Simulation summary

Sr₂InN (#11) by r2SCAN+rVV10 -> occupation n_5s per In atom 1.5, E_F-referenced center of mass of the occupied In 5s partial DOS -4.81 eV, occupation n_5p per In atom 2.2, E_F-referenced center of mass of the occupied In 5p partial DOS -1.45 eV, occupation n_2p per N atom 4.8, E_F-referenced center of mass of the occupied N 2p partial DOS -1.10 eV
NpPd₅Al₂ (#139) by DFT (r2SCAN) -> occupation n_6d per Np atom 2.3, E_F-referenced center of mass of the occupied Np 6d partial DOS -3.10 eV, occupation n_5f per Np atom 4.1, E_F-referenced center of mass of the occupied Np 5f partial DOS -0.57 eV, occupation n_4d per Pd atom 9.3, E_F-referenced center of mass of the occupied Pd 4d partial DOS -3.52 eV